With r2SCAN on r2SCAN+rVV10 geometries, we obtain for an O atom (bonded to C and Al, and to Ga of the surface) of intact adsorbed AlMe2(OiPr) on pristine GaAs(110) (coverage 0.74 per nm²) a Bader charge of O (ground state) of -1.33 e, a Bader charge of O (with the core hole, counting its charge) of -0.80 e and an adsorbate's gain of Bader electrons with the core hole (which overstates the charge transfer) of 0.24.

Calculations on Be on Ga's site next to interstitial H in β-Ga2O3 (space group C2/m) (charge 0, on the Ga site with 4 O at 1.84 to 1.87 Å, atom: O with 1 Be at 1.69 Å and 3 Ga at 2.04 to 2.08 Å, 1.7 Å from the defect) with r2SCAN yield a Bader charge of O (ground state) of -1.43 e and a change in the Bader charge of O (from the perfect crystal) of -0.12 e.

With r2SCAN, we obtain for La on Zr's site next to Ti on Hf's site in HfZrO4 (space group Pc) (polar orthorhombic phase, Hf and Zr in alternate (001) planes, charge -1, atom: O with 2 Hf at 2.10 to 2.23 Å, 1 Zr at 2.17 Å and 1 La at 2.44 Å, 2.4 Å from the defect) a Bader charge of O (ground state) of -1.34 e and a change in the Bader charge of O (from the perfect crystal) of 0.00 e.

With r2SCAN on r2SCAN+rVV10 geometries, we obtain for a surface O atom (bonded to H and 3 La, and to Mo of the adsorbate; donating an H bond to Cl; 0.1 Å below the adsorbate-free surface's top heavy atom) beside intact adsorbed MoO2Cl2 on hydroxylated hexagonal La2O3(0001), with 10.0 OH per nm² (coverage 0.83 per nm²) (remark: one of several forms of this termination; the surface is metastable, as it has a lower form; partly dissociated, with a bond stretched by over 18%; a bond of the surface opens; a little less sure, as it converged slowly) a Bader charge of O (with the core hole, counting its charge) of -0.86 e.

Calculations on a cobalt substitutional on magnesium (Co(Mg)) in rock-salt magnesium monoxide (charge +1, atom: O with 1 Co at 1.99 Å and 5 Mg at 2.10 to 2.25 Å, 2.0 Å from the defect) with r2SCAN (remark: the ground state's spin is unsure) yield a Bader charge of O (ground state) of -1.49 e and a change in the Bader charge of O (from the perfect crystal) of 0.18 e.

With r2SCAN, we obtain for Al on Zr's site next to C on O's site in monoclinic ZrO2 (space group P21/c) (charge +3, on the O site with 3 Zr at 2.05 to 2.16 Å) a Bader charge of O (one atom 3.6 Å from the defect's centre, the higher in value of 2 sorts there) of -1.30 e, a Bader charge of Zr (one atom 3.6 Å from the defect's centre) of 2.68 e, a Bader charge of Zr (mean over 2 atoms 3.7 Å from the defect's centre) of 2.66 e, a Bader charge of Zr (one atom 3.8 Å from the defect's centre) of 2.66 e, a Bader charge of O (one atom 3.9 Å from the defect's centre) of -1.34 e and a Bader charge of O (one atom 5.6 Å from the defect's centre) of -1.33 e.

Calculations on an O atom (in C5HCuF6O2; bonded to C and Cu; one of 2 alike) of the adsorbed product of the step O-H* + Cu(hfac)2 → O-Cu(hfac)* + Hhfac on hydroxylated α-cristobalite SiO₂(101) (single silanols, 4.9 OH/nm²) (coverage 0.61 per nm²) with r2SCAN on r2SCAN+rVV10 geometries (remark: the product may have lower forms) yield a Bader charge of O (ground state) of -1.12 e, a Bader charge of O (with the core hole, counting its charge) of -0.69 e and an adsorbate's gain of Bader electrons with the core hole (which overstates the charge transfer) of 0.29.

With r2SCAN on r2SCAN+rVV10 geometries, we obtain for an O atom (bonded to 3 Ti of the surface; one of 2 alike) of reacted RuO4 (split into ORu (on Ti) and 3 × O (on Ti)) on bare Ti(0001) (coverage 0.84 per nm²) (remark: other products may be lower) a Bader charge of O (ground state) of -1.25 e, a Bader charge of O (with the core hole, counting its charge) of -0.81 e, an adsorbate's gain of Bader electrons with the core hole (which overstates the charge transfer) of 0.57 and a range of the initial-state O 1s shifts over the like atoms (highest less lowest) of 0.05 eV.

With r2SCAN on r2SCAN+rVV10 geometries, we obtain for an O atom (in C6O5W; bonded to C, and to Al of the surface; O-C 1.21 Å, O-surface Al 1.94 Å) of reacted W(CO)6 (split into C6O5W (on Al and N) and O (on Al)) on bare AlN(10-10) (coverage 1.08 per nm²) (remark: other products may be lower) a Bader charge of O (ground state) of -1.32 e, a Bader charge of O (with the core hole, counting its charge) of -0.81 e and an adsorbate's gain of Bader electrons with the core hole (which overstates the charge transfer) of 0.26.

With r2SCAN, we obtain for the hafnium–calcium complex (Hf(Al)–Ca(Al)) in corundum (aluminum(III) oxide) (charge 0, atom: O with 2 Al at 1.84 to 1.86 Å, 1 Hf at 2.06 Å and 1 Ca at 2.36 Å, 2.1 Å from the defect) a Bader charge of O (ground state) of -1.53 e and a change in the Bader charge of O (from the perfect crystal) of 0.14 e.

Calculations on In on Hf's site next to interstitial Li in monoclinic HfO2 (space group P21/c) (charge 0) with r2SCAN yield a Bader charge of O (one atom 3.2 Å from the defect's centre) of -1.34 e, a Bader charge of Hf (mean over 2 atoms 3.4 Å from the defect's centre) of 2.64 e, a Bader charge of O (one atom 3.6 Å from the defect's centre) of -1.36 e, a Bader charge of Hf (one atom 3.7 Å from the defect's centre) of 2.62 e, a Bader charge of O (one atom 5.4 Å from the defect's centre) of -1.35 e and a Bader charge of O (one atom 5.7 Å from the defect's centre) of -1.35 e.

Calculations on F on O's site next to La on Hf's site in HfSiO4 (space group I41/amd) (charge 0) with r2SCAN yield a Bader charge of O (one atom 2.3 Å from the defect's centre) of -1.50 e, a Bader charge of O (mean over 2 atoms 2.5 Å from the defect's centre) of -1.50 e, a Bader charge of O (mean over 2 atoms 2.6 Å from the defect's centre) of -1.49 e, a Bader charge of Si (one atom 2.8 Å from the defect's centre) of 3.19 e, a Bader charge of Hf (one atom 3.0 Å from the defect's centre) of 2.73 e and a Bader charge of O (mean over 2 atoms 3.3 Å from the defect's centre) of -1.49 e.